Calculated properties

crystal  system  method  WBI of the W–N bond to the leaving group  q_IAO(central W) [e]  IAO atomic charge on the departing N atom [e]
the transition state in the aqueous cleavage of the W-N bond of WO2(OH)-NHWO2OH (a cluster model of the oxidised surface of a nitride of W) by acid hydrolysis with H3O⁺  3 further explicit waters, etchant at 1 mol/L, hydrolysis; at this point: W-N breaks  ωB97M-V/SMD//B3LYP-D4  0.07  2.08  -0.91